formula	symmetry	system	functional	result
ordered AlSb$_{0.5}$As$_{0.5}$	P$\bar{4}$m2	$\mathrm{Cu_{i}}$, chemically ordered alloy	DD-RSH-CAM	nearest-neighbour Cu–As distance, charge state +1 2.48 Å; nearest-neighbour Cu–Al distance, charge state 0 2.58 Å
ordered Ga$_{0.875}$Al$_{0.125}$As	F$\bar{4}$3m	$\mathrm{Cu_{i}}$, chemically ordered alloy	DD-RSH-CAM	nearest-neighbour Cu–As distance, charge state +1 2.48 Å